Simulation summary

When cubic GaN (+2% biaxial strain in the (110) plane) is calculated with GGA-PBEsol, the harmonic mean of the directional hole effective masses is 0.329 mₑ, the strain energy per atom is 11.07 meV per atom and the mean in-plane stress σ_∥ (positive = tensile) is 7.756 GPa. Experiment gives unstrained GaN (wurtzite, P63mc) a hole mass of 0.8 m_e (approximate).
We ran HSE06@PBE on GaBNP (P-6m2) (+2.4% uniaxial strain along [11-20], other dimensions held) and found that its calculated minimum direct band gap is 1.001 eV.
We ran vdW-DF-cx on VNbO4 (Cmmm) (+2% biaxial strain in the (010) plane) and found that its density of electronic states g(E) within roughly 0.2 eV on either side of the Fermi level is 0.592 states/eV per atom, its degree of spin polarisation around E_F is 84.38 % and its maximum atom-resolved spin moment is 1.539 μB.
We ran HSEsol on SnSiS4 (P-4m2) and found that its calculated minimum direct band gap is 2.494 eV.
When GeWO5 (I4mm, tetragonal) is calculated with MACE-MPA-0 (machine-learned potential) (remark: without LO-TO splitting), the top zone-centre optical mode is 952 cm-1.
We ran PET-OMat-S (machine-learned potential) on TaZrRuN3 (P-6) and found that its formation energy is -0.53 eV/atom.
We ran GGA-PBEsol on CdMgGeSiO6 (R3, rhombohedral) (+1.5% biaxial strain in the (0001) plane) and found that its harmonic mean of the directional hole effective masses is 2.052 mₑ, its strain energy per atom is 5.982 meV per atom and its mean in-plane stress σ_∥ (positive = tensile) is 6.531 GPa.
When Sn4S5Se3 (Pm) (Pm order with 50% unlike pairs) is calculated with DFT-LDA (remark: doubtful: it includes the strain energy of another functional's geometry), the formation energy is -0.44 eV/atom.